Computed values

Within r2SCAN+U, copper tantalum oxide (CuTaO₃) (C2/m) is found to have an elongation of the equilibrium shape of 1.12, a flatness of the equilibrium shape of 1.057, a share of the equilibrium shape on its main form of face of 34 %, a mean surface energy of the equilibrium shape of 0.78 J/m², a formation energy of a 5 nm particle of -2.293 eV per atom and a sphericity of the equilibrium shape of 0.91. Within HSE06+D3, silver copper aluminum telluride (AgCuAl₂Te₄) (I4̄) (no spin) is found to have a volume of 28 Å³ per atom. Cu₂MgSiSeS₃ (Cm) was studied in hybrid DFT (HSE06), where its computed band gap equals 2.7 eV. Gd(SeO₃)Cl (Pnma) was studied in an estimate of Ce³⁺'s light (r2SCAN+U ΔSCF and a learned potential's force constants), where its estimated Stokes shift of Ce³⁺ equals 0.21 eV and its estimated width of each of Ce³⁺'s two emission bands at 300 K equals 197 meV. Within r2SCAN+rVV10, a (110)-oriented surface of lithium lead indium oxide (LiPbInO₄) (Imma) (remark: may be polar) is found to have a surface energy of 1.2 J/m². Within r2SCANh, Mg15PtS16 (Im-3m) is found to have a largest atomic moment of 1.04 μB and a magnetisation of 0.00 T. Within DFT (r2SCAN), Al at an interstitial site (Alᵢ) in scandium tantalum nitride (ScTaN₂) (P6₃/mmc) (remark: with one N atom pushed out of its site) is found to have a voltage for one added Al atom of -3.55 V and a volume that one added Al atom takes up of 24.0 Å³. A (111̄)-oriented surface of lanthanum iridium silicide (La₂Ir₂Si) (C2/c) was studied in DFT (r2SCAN), where its work function equals 2.7 eV.